Computed values

α-quartz SiO2 [P3221], Y at the Si position (Y_Si), charge +1, spin 1, about C1 symmetry, nucleus: O with 2 Si at 1.61 Å, 5.17 Å from the atom with the most spin by DD-PBE0 on HSE06 geometries (remark: a lower, rearranged state exists) => a_iso(¹⁷O) -3.18 MHz, ¹⁷O anisotropic HFCC A_aniso (A∥ = A_iso + 2A_aniso) -6.50 MHz, electric quadrupole interaction constant eQV_zz/h of O-17 -5.15 MHz, Voronoi spin population of the atom 0.065 electrons
HfO2 [Pca21], N at the O position (N_O), charge 0, spin 1/2, on the O site with 3 Hf at a mean 2.10 Å, about C1 symmetry, nucleus: O with 4 Hf at 2.13 to 2.24 Å, 2.78 Å from the atom with the most spin by hybrid DFT (HSE06) (remark: the electron may be partly the host's own) => a_iso(¹⁷O) -10.7 MHz, ¹⁷O anisotropic HFCC A_aniso (A∥ = A_iso + 2A_aniso) -4.19 MHz, electric quadrupole interaction constant eQV_zz/h of O-17 -1.54 MHz, η_Q 0.32, Voronoi spin population of the atom 0.025 electrons, PAW-sphere s spin population of the atom 0.001 electrons
alpha-Al2O3 [R-3c], missing Al atom (v_Al), charge 0, spin 3/2, about C3 symmetry, nucleus: O with 3 Al at 1.76 to 1.86 Å, 2.81 Å from the atom with the most spin, mean of 3 alike by DD-PBE0 on HSE06 geometries (remark: the ground state is unsure) => a_iso(¹⁷O) -1.01 MHz, ¹⁷O anisotropic HFCC A_aniso (A∥ = A_iso + 2A_aniso) -1.22 MHz, electric quadrupole interaction constant eQV_zz/h of O-17 2.85 MHz, Voronoi spin population of the atom 0.018 electrons
anatase TiO2 [I41/amd], Cu on Ti's site, charge +2, spin 5/2, about Cs symmetry, nucleus: O with 1 Cu at 2.01 Å and 2 Ti at 2.08 to 2.16 Å, 2.01 Å from the atom with the most spin, mean of 2 alike by PBEsol on HSE06 geometries (remark: a lower, rearranged state exists) => a_iso(¹⁷O) -11.1 MHz, ¹⁷O anisotropic HFCC A_aniso (A∥ = A_iso + 2A_aniso) -16.6 MHz, electric quadrupole interaction constant eQV_zz/h of O-17 -7.86 MHz, Voronoi spin population of the atom 0.858 electrons